DFT results

crystal & symmetry & case & functional & γ$_{surf}$ [J m-2] \\
\hline
TiMoC(11$\bar{2}$0) slab & P3m1 & 6.0 Å thick layer & DFT-PBEsol & 3.36 \\
Li$_{2}$AgBr$_{3}$(0 1 0) slab & C2/m & 18.0 Å thick layer & MACE-MPA-0 (machine-learned potential) & 0.21 \\